Computed values

compound, system, method, remark, initial-state O 1s binding-energy shift (relative to its element's mean in the defect-free film) [eV], initial-state O 1s binding-energy shift (relative to the same atom without the defect) [eV]
low-density non-crystalline InGaZnO₄ (mass density 5.24 g/cm³), "O atom (bonded to 3 In and 1 Zn; 3.84 Å from the defect) at interstitial H (charge -1; as H on metal; nearest metals In at 1.8 Å, In at 2.9 Å, Zn at 3.3 Å, In at 3.4 Å and Zn at 3.5 Å)", DFT (r2SCAN), "not checked against measurements; a learned potential made the glass; usually not the lowest form at this charge; without the cell's charged background, about 0.2 eV higher per unit of positive charge; with the core hole its sign may differ", 0.02, -0.25